Computed values

compound; space group; case; method; remark; result
process TaF(OH)(g) + e⁻ → Ta(OH)(g) + F⁺(g) + 2e⁻; -; -; CCSD(T)//ωB97X-D3(BJ); "not checked against measurements; a ground state's spin is unsure; spin-contaminated"; thermodynamic energy threshold E_thr at 0 K 23.93 eV
initially clean NiAl(110) after adsorption of 8.7 S atoms per nm²; -; removal of one surface atom as Ni(g), cell area 0.92 nm²; rev-vdW-DF2//r²SCAN+rVV10; "not checked against measurements; a rebuilt layer, which a real surface needn't reach; an upper bound"; energy of removal at the most favourable site found, using surface ligands where any are needed 5.23 eV
crystalline InGaZnO4 (R3m) containing 7.7×10²⁰ cm⁻³ of substitutional Ge on 6.25% of the Zn positions; -; crystalline, Ga and Zn in distinct layers, ordered neutral dopants, lattice constants fixed at pristine r2SCAN values, SOC neglected; TASK on r²SCAN geometries; the same calculation in HSE06 missed its lab check; "calculated Eg(charged) − Eg(neutral) for the undoped host with as many extra electrons in jellium -0.039 eV; absorption-edge blueshift for the pristine host with as many added electrons and a uniform compensating background 1.337 eV; electron optical mass in the jellium-doped pure host at equal carrier density 0.503 m₀; intraband plasma frequency of the pure host at equal electron doping with a homogeneous neutralizing background 2.05 eV"
RuO4 precursor or gas species adsorbed on hydroxylated anatase TiO2(001), terminal OH site density 4.7/nm²; -; non-dissociative adsorption, θ = 0.78 nm⁻²; r²SCAN+rVV10; the real surface's reconstruction is left out; "E_def,surf 0.02 eV; energy cost of distorting the adsorbate from its free geometry to its adsorbed geometry 0.01 eV; interaction term of the adsorption energy, with adsorbate and surface in their deformed geometries -0.58 eV; nonlocal dispersion contribution to the adsorption energy -0.27 eV; adsorption-induced change in zero-point energy 0.02 eV; largest harmonic wavenumber of the adsorbed species 988 cm⁻¹"
carbon; No. 227; Na interstitial, q = +1, defect density 1×10²⁰ cm⁻³, without phonon-carrier scattering; r²SCAN + T-matrix and Boltzmann transport; this method missed its lab check on dopants that give free carriers; "κph at 300 K for a 20 nm phonon-boundary scattering length 54.3 W/mK; κph at 300 K for a 100 nm phonon-boundary scattering length 124 W/mK; κph at 300 K for a 1000 nm phonon-boundary scattering length 238 W/mK"
Si(111) with one chemisorbed chlorine atom on every atop site; -; recoil ejection of Cl from the surface, kick 25° from the outward normal at a random open azimuth to the Cl atom, which has 1 Cl-Si bond to the surface and is outermost, 1.15 nm² cell at 0 K, one trajectory after a recoil of 5.496 eV; r²SCAN molecular dynamics; -; "normal translational energy En of Cl at time 11.62 fs 3.37 eV; normal translational energy En of Cl at time 23.69 fs 2.18 eV; normal translational energy En of Cl at time 41.23 fs 1.21 eV; normal translational energy En of Cl at time 63.87 fs 0.76 eV; normal translational energy En of Cl at time 89.97 fs 0.65 eV; normal translational energy En of Cl at time 117.18 fs 0.60 eV"
amorphous ternary oxide containing indium and gallium in a mole ratio of 1 to 2; -; "H atom (of a hydroxyl; nearest O at 0.984 and 1.59 Å; its O has Ga at 1.87 Å (which has 5 O), In at 2.18 Å (6 O)) at interstitial H (charge +1; as a hydroxyl; nearest metals Ga at 2.5 Å, Ga at 2.6 Å, In at 2.7 Å, Ga at 2.7 Å and In at 2.9 Å)"; HSE06 on r²SCAN geometries; "such values missed their lab check, which had only other elements; a learned potential made the glass; includes a lasting rearrangement of the glass"; "C_Q(²H) 0.224 MHz; EFG asymmetry parameter η 0.12"
monoclinic (P21/c) ZrO2; -; clamped to the polar phase's (001) plane at 0% biaxial strain, in its own lowest orientation; RPA@r²SCAN on r²SCAN+rVV10 geometries; not checked against measurements; relative energy with respect to the ferroelectric Pca2_1 film -34.1 meV per formula unit
gas-phase reaction PdCp(allyl) + NH3 → PdCp(NH2) + propene; -; -; ωB97M-V//PBE0-D3(BJ); "not checked against measurements; a ground state's spin is unsure"; "ΔH_rxn at 298 K 152.8 kJ/mol; ΔG (298 K, 1 bar) 139 kJ/mol; ΔG (500 K, 1 bar) 129 kJ/mol; ΔG (700 K, 1 bar) 119 kJ/mol"
aqueous [Mo(OH)5(H2O)]⁻; -; distorted octahedral, triplet; B3LYP-D4/C-PCM with no outer waters; -; "r(O–H) for the most positive H 0.971 Å; zero-point vibrational energy 231.7 kJ/mol; CN(Mo) 6"
amorphous Ga2O3; -; "Ga atom (neighbours O at 1.85, 1.92, 1.93, 1.95 and 1.97 Å; nearest metal Ga at 2.84 Å; 5.08 Å from the defect) at an O vacancy (charge +1; the missing O was bonded to 4 Ga; nearest metals Ga at 1.8 Å, Ga at 2.2 Å, Ga at 2.2 Å, Ga at 2.3 Å and Ga at 3.4 Å)"; LAK on r²SCAN geometries; "a learned potential made the glass; this form is never the stable one in HSE06"; "s-orbital spin population in the atom's PAW sphere 0.003 electrons; p spin population ρp inside the atom's PAW sphere 0.003 electrons; atomic d spin population ρd within the PAW radius 0.001 electrons"
chlorine-terminated m-HfO2(-111) with a Cl surface density of 9.2 nm⁻²; -; reaction Hf(HCOO)4* → Hf vacancy + Hf(HCOO)4(g) at a top Hf atom (originally bonded to 4 O and 3 Cl), cell area 1.31 nm²; HSE06-D3(BJ)//r²SCAN+rVV10; "not checked against measurements; includes the strain of a crowded layer; may include a rearrangement of the surface"; etch product desorption energy 4.19 eV